First-principles data

fcc Ir (Fm-3m), +1.6% biaxial strain in the (111) plane
functional: DFT (r2SCAN)
resistivity times mean free path, ρλ (in the basal plane): 3.720 10⁻¹⁶ Ω m²
resistivity times mean free path, ρλ (along c): 3.914 10⁻¹⁶ Ω m²
energy relative to the unstrained cell: 17.43 meV/atom
mean in-plane stress, positive in tension: 11.84 GPa

SrMoAsO$_6$ (P312)
functional: DFT-PBEsol
density of states within about 0.2 eV of the Fermi level: 0.294 states/eV per atom
shear modulus (Hill average): 43.22 GPa
Young's modulus (Hill average): 113.5 GPa
elastic constant C11: 236.1 GPa
elastic constant C12: 125.5 GPa
elastic constant C13: 48.13 GPa

AgAlSnSe4 (I-4)
functional: DFT (r2SCAN)
lowest optical phonon at the zone centre (negative if imaginary): 45.83 cm⁻¹
mean electronic relative permittivity: 6.921
long-wavelength refractive index (mean over directions): 2.631

Zr$_3$Nb$_3$Ir$_2$ (R32)
functional: MACE-MPA-0 (machine-learned potential)
elastic constant C44: 45.97 GPa
Poisson's ratio (Hill average): 0.402
longitudinal speed of sound in a polycrystal: 4.699 km/s
transverse speed of sound in a polycrystal: 1.907 km/s
elastic Debye temperature: 242.7 K

Sr2MgN6C6O6 (R-3)
functional: r²SCAN+D3(BJ)-ATM
mean electronic relative permittivity: 3.263
long-wavelength refractive index (mean over directions): 1.806
birefringence (extraordinary less ordinary index): -0.304

LiHfRhPb (F-43m)
functional: MS2
volume: 17 Å³/atom

MgBeGe$_2$As$_4$ (I-4), in the unit cell of MgBeSn$_2$As$_4$
functional: hybrid DFT (HSE06)
computed smallest direct gap: 0.928 eV

NbVCl$_6$ (I4/mmm)
functional: DFT (r2SCAN)
remark: not the ground state
volume: 29 Å³/atom